Computed values

Calculations on Sc6Se2S3 (space group C2/m) with r2SCAN meta-GGA yield a reflectance (450 nm) of 49 %, a reflectance (550 nm) of 58 %, a reflectance (633 nm) of 60 % and a reflectance (650 nm) of 60 %. Calculations on W2Y2Ge2C (space group C2/m) with r2SCAN meta-GGA yield a reflectance (450 nm) of 44 %, a reflectance (550 nm) of 46 %, a reflectance (633 nm) of 46 % and a reflectance (650 nm) of 46 %. Calculations on Ga2Rh5Fe (space group I4/mmm) with r2SCAN meta-GGA yield a reflectance (450 nm) of 65 %, a reflectance (550 nm) of 64 %, a reflectance (633 nm) of 64 % and a reflectance (650 nm) of 65 %. With r2SCAN meta-GGA, we obtain for Ir4RuNb5 (space group P4/mmm) a reflectance (450 nm) of 62 %, a reflectance (550 nm) of 59 %, a reflectance (633 nm) of 53 % and a reflectance (650 nm) of 51 %. With r2SCAN meta-GGA, we obtain for AuCu3Pd4 (space group Pmma) a reflectance (450 nm) of 55 %, a reflectance (550 nm) of 60 %, a reflectance (633 nm) of 62 % and a reflectance (650 nm) of 63 %. Calculations on InTi3CN (space group P-3m1) with r2SCAN meta-GGA yield a reflectance (450 nm) of 51 %, a reflectance (550 nm) of 51 %, a reflectance (633 nm) of 53 % and a reflectance (650 nm) of 52 %. Calculations on PtNiLa2 (space group P2_1/m) with r2SCAN meta-GGA yield a reflectance (450 nm) of 54 %, a reflectance (550 nm) of 53 %, a reflectance (633 nm) of 57 % and a reflectance (650 nm) of 57 %. With r2SCAN meta-GGA, we obtain for RuCoNbSc (space group P4mm) a reflectance (450 nm) of 55 %, a reflectance (550 nm) of 54 %, a reflectance (633 nm) of 51 % and a reflectance (650 nm) of 51 %. Calculations on Rh3Y2La2 (space group I2_13) with r2SCAN meta-GGA yield a reflectance (450 nm) of 54 %, a reflectance (550 nm) of 54 %, a reflectance (633 nm) of 51 % and a reflectance (650 nm) of 50 %. Calculations on Al6Ru5Mg (space group Immm) with r2SCAN meta-GGA yield a reflectance (450 nm) of 45 %, a reflectance (550 nm) of 49 %, a reflectance (633 nm) of 54 % and a reflectance (650 nm) of 54 %. With r2SCAN meta-GGA, we obtain for CuPdRhTi (space group F-43m) a reflectance (450 nm) of 57 %, a reflectance (550 nm) of 54 %, a reflectance (633 nm) of 47 % and a reflectance (650 nm) of 48 %. Calculations on Al2Au5Ag5 (space group C2/m) with r2SCAN meta-GGA yield a reflectance (450 nm) of 66 %, a reflectance (550 nm) of 72 %, a reflectance (633 nm) of 80 % and a reflectance (650 nm) of 81 %. With r²SCAN+U, we obtain for Co4Ag3SrO12 (space group Im-3) a reflectance (450 nm) of 34 %, a reflectance (550 nm) of 41 %, a reflectance (633 nm) of 33 % and a reflectance (650 nm) of 32 %. Calculations on ScRh4CuGa2 (space group P4/mmm) with r2SCAN meta-GGA yield a reflectance (450 nm) of 52 %, a reflectance (550 nm) of 52 %, a reflectance (633 nm) of 49 % and a reflectance (650 nm) of 49 %. Calculations on Zn2Cu2Sc (space group P2_1/m) with r2SCAN meta-GGA yield a reflectance (450 nm) of 51 %, a reflectance (550 nm) of 56 %, a reflectance (633 nm) of 58 % and a reflectance (650 nm) of 59 %. With r2SCAN meta-GGA, we obtain for La2MgZn4Al3 (space group P-4m2) a reflectance (450 nm) of 58 %, a reflectance (550 nm) of 58 %, a reflectance (633 nm) of 58 % and a reflectance (650 nm) of 58 %. With r2SCAN meta-GGA, we obtain for W5Nb (space group Cmmm) a reflectance (450 nm) of 52 %, a reflectance (550 nm) of 55 %, a reflectance (633 nm) of 59 % and a reflectance (650 nm) of 60 %. Calculations on NbHfB2 (space group Amm2) with r2SCAN meta-GGA yield a reflectance (450 nm) of 42 %, a reflectance (550 nm) of 47 %, a reflectance (633 nm) of 52 % and a reflectance (650 nm) of 52 %. With r2SCAN meta-GGA, we obtain for Rh2ThGe2 (space group I4/mmm) a reflectance (450 nm) of 46 %, a reflectance (550 nm) of 44 %, a reflectance (633 nm) of 51 % and a reflectance (650 nm) of 51 %. With r2SCAN meta-GGA, we obtain for PtTi3O (space group I4/mcm) a reflectance (450 nm) of 48 %, a reflectance (550 nm) of 48 %, a reflectance (633 nm) of 54 % and a reflectance (650 nm) of 56 %. Calculations on AuNiV6 (space group Pm-3) with r2SCAN meta-GGA yield a reflectance (450 nm) of 58 %, a reflectance (550 nm) of 67 %, a reflectance (633 nm) of 67 % and a reflectance (650 nm) of 67 %. With r2SCAN meta-GGA, we obtain for Pt2IrFe (space group Cmmm) a reflectance (450 nm) of 66 %, a reflectance (550 nm) of 67 %, a reflectance (633 nm) of 68 % and a reflectance (650 nm) of 68 %. With r²SCAN+U, we obtain for PdFeO4 (space group I4_1md) a reflectance (450 nm) of 38 %, a reflectance (550 nm) of 36 %, a reflectance (633 nm) of 36 % and a reflectance (650 nm) of 36 %. Calculations on ordered Ba0.5Sr0.5Pt (space group Amm2) with r2SCAN meta-GGA yield a reflectance (450 nm) of 45 %, a reflectance (550 nm) of 42 %, a reflectance (633 nm) of 42 % and a reflectance (650 nm) of 43 %.